tetragonal strontium titanium trioxide, gold incorporated on the titanium sublattice, net spin moment: 1 μB for charge -2, 0 μB for charge -3; DD-r2SCAN (remark: one charge is never the lowest (negative U); one vibration describes it poorly; depends on the cell's size; may include a distortion of the host itself; such values missed their lab check); Huang Rhys factor (charge -2, from the geometry of charge -3) 79; effective phonon energy (charge -2, along the -2/-3 configuration coordinate) 16 meV; Huang Rhys factor (charge -3, from the geometry of charge -2) 86; effective phonon energy (charge -3, along the -2/-3 configuration coordinate) 18 meV; emission width at 0 K (hole capture at charge -3) 0.42 eV
initially bare Cu(111), then modified (added N: 6.1 per nm²), recoil ejection of CuN from the surface, kick along the outward normal to the group CuN as a whole with ligands that it shared with its neighbours, which has 5 Cu-Cu, 1 Cu-N and 3 N-Cu bonds to the surface and whose Cu is outermost, 0.66 nm² cell at 0 K; RPBE on r2SCAN geometries (remark: the same calculation in r2SCAN missed its lab check on differences between elements' cohesive energies); frozen-atom removal energy (to take neutral CuN far away with every atom frozen) 5.66 eV
H2O2-induced Ge–N bond breaking without O–O dissociation at an oxidized germanium nitride surface in water (cluster model: GeF3-NH2), 3 additional explicit H₂O, etchant at 1 mol L⁻¹, associative reaction path; ωB97M-V/SMD//B3LYP-D4 (remark: this method missed its lab check); Gibbs energy of the fourth intermediate relative to the separated reactants (adduct, 25 °C) -68.5 kJ/mol; Gibbs energy of the fifth transition state relative to the separated reactants (Ge-N breaks and H transfer, 25 °C) 16.7 kJ/mol; Gibbs energy of the product complex relative to the separated reactants (25 °C) -63.2 kJ/mol
a-InGaZnO (In:Ga:Zn = 1:2:1), Ga atom (bonded to 4 O; 2.30 Å from the defect) at interstitial H (charge +1; as a hydroxyl; nearest metals Ga at 2.3 Å, Ga at 2.6 Å, In at 2.7 Å, Ga at 2.8 Å and In at 3.0 Å); LAK on r2SCAN geometries (remark: such values missed their lab check; a learned potential made the glass); quadrupole coupling C_Q of ⁷¹Ga -22.9 MHz
A-lanthanum sesquioxide, scandium incorporated on the lanthanum sublattice, charge 0, atom: O with 1 Sc at 2.02 Å and 3 La at 2.38 Å, 2.0 Å from the defect; DFT-r2SCAN; Bader charge of O (ground state) -1.35 e; change in the Bader charge of O (from the perfect crystal) 0.01 e
reaction SiN(CH3)2* → N(CH3)2* + Si* on Sc/Si-terminated ScSi(010) (axes c < a < b); optB88-vdW//rev-vdW-DF2 (remark: not checked against measurements); reaction energy (each species adsorbed separately) -0.50 eV
aqueous cleavage of the Ga-O bond of Ga(OH)2(H2O)-OZn(OH)(H2O)2 (a cluster model of an oxide of In, Ga, Zn or Sn, such as IGZO or ITO) by HF with H3O⁺, route starting with metal binding of the new group, in 1 M pre-associated etchant with 3 extra explicit solvent waters; PBE0-D3(BJ)/SMD//B3LYP-D4 (remark: this method missed its lab check; the change with temperature is unreliable; the metal has fewer neighbors than in many solids, so may react far more easily than its film; the metal may hold too few waters; ωB97M-V's barriers on metals are below measured ones; forms with a further bridge, which can be much lower, were left out); log10 of the Eyring rate per bond in s⁻¹ (80 °C, 1 mol/L of preassociated etchant) 5.7
alpha-quartz SiO2 (space group P3221), Ga on Si's site next to S on O's site, charge +2, spin 1/2, about C1 symmetry, nucleus: Ga with 4 O at 1.74 to 2.01 Å, part of the defect, 3.6 Å from the atom with the most spin; DFT-HSE06 (remark: the isotropic part lacks core polarization); isotropic ⁶⁹Ga hyperfine coupling a -3.66 MHz; axial ⁶⁹Ga hyperfine coupling b (A∥ = a + 2b) 0.54 MHz
fourth transition state in the aqueous cleavage of the Si-Si bond of Si(SiH3)F2-SiH3 (a cluster model of silicon) by HF2⁻, 6 further explicit waters, etchant at 1 mol/L, associative path; at this point: 2 H transfers; ωB97M-V/SMD//B3LYP-D4; intrinsic atomic orbital charge on the central Si 1.67 e; intrinsic atomic orbital charge on the leaving Si -0.22 e
c-boron monophosphide, interstitial nitrogen, q = -1; HSE06 (partly with r2SCAN force constants) + T-matrix (remark: not checked against measurements; from a small supercell, whose images affect the defect strongly; rough, as an atom is too loosely held to be harmonic); lowest resonant phonon-scattering frequency (sharp or broad, from the scattering phase shifts) 1.9 THz
amorphous InGaZnO4 with 6.9 OH/nm², loss peak (mostly the O-H stretch of OH bonded to two Zn) in the infrared difference spectrum (after less before, reacting groups only, field normal to the surface, 20 cm-1 line width) of the step O-H* + TiCl4 → O-TiCl3* + HCl, A_cell = 1.2 nm²; r2SCAN+rVV10 (remark: not checked against measurements; one small patch, and a learned potential made the glass; the product may have lower forms); infrared intensity lost (per cell, as that of one line of the same height) 21 km/mol
gallium zinc oxide (amorphous, 1 Ga per 5 Zn), Ga atom (bonded to 4 O at 1.82 to 1.95 Å), pristine, quenched model 3; LAK on r2SCAN geometries (remark: such values missed their lab check; a learned potential made the glass); quadrupole coupling C_Q of ⁷¹Ga 22.6 MHz